Computed values

Crystal & Symmetry & Method & Remark & Result \\
\hline
TiZrO$_{4}$/4H-SiC stack & - & DFT (r2SCAN) & a learned potential made the glass & insulator density 4.29 g/cm³; insulator's optical permittivity 4.57 \\
Zn$_{7}$Be$_{5}$AsP$_{7}$ & P$\bar{4}$m2, No. 115 & DFT (r2SCAN) & - & density 4.04 g/cm³; energy above competing phases 39 meV/atom; cohesive energy 3.05 eV/atom \\